Simulation summary

| formula | space group | method | remark | result |
|---|---|---|---|---|
| Ag(111) on CaTiO3(001) (orthorhombic perovskite structure) | - | r2SCAN+rVV10 | this method failed a lab check: a work of adhesion's change between two substrates | work of separation 0.700 J m⁻²; work of adhesion (capped at twice the metal surface energy) 0.699 J m⁻²; Young contact angle θY 116 ° |
| I41md NbP(101) on Pbcm CaNb2O4(010) | - | r2SCAN+rVV10 with HSE06 band edges | this method failed a lab check: a barrier's change between two metals on one substrate | electron barrier height 2.06 eV; hole barrier height 0.0331 eV |
| Si₃Ge(110) [diamond structure (100)] covered by Mg₃Sb₂(0001) | - | r2SCAN+rVV10 with HSE06 band edges | - | band offset VBM(Mg₃Sb₂) − VBM(Si₃Ge) 0.270 eV; band offset CBM(Mg₃Sb₂) − CBM(Si₃Ge) -0.0369 eV |
| Hf₄N₃ | R3m, rhombohedral | r²SCAN | - | V/N 13 Å3/atom |
| Ti₅CuBi₃ | P6₃/mcm, hexagonal | r2SCAN+rVV10 | - | shear modulus of elasticity 66 GPa; elastic modulus 166 GPa |
| Sr₃P₄(010) with a SrAg₅(10-10) overlayer | - | r2SCAN+rVV10 with HSE06 band edges | this method failed a lab check: a barrier's change between two metals on one substrate | electron barrier height 0.520 eV; hole barrier height 0.981 eV |
| R-3m KLaS2(0001) on R-3c Al2O3(0001) | - | r2SCAN+rVV10 with HSE06 band edges | - | band offset VBM(KLaS₂) − VBM(Al₂O₃) 2.32 eV; band offset CBM(KLaS₂) − CBM(Al₂O₃) -2.43 eV |
| LaAsTe(100) covered by ThCu₂P₂(0001) | - | r2SCAN+rVV10 with HSE06 band edges | - | band offset VBM(ThCu₂P₂) − VBM(LaAsTe) -0.513 eV; band offset CBM(ThCu₂P₂) − CBM(LaAsTe) -0.618 eV |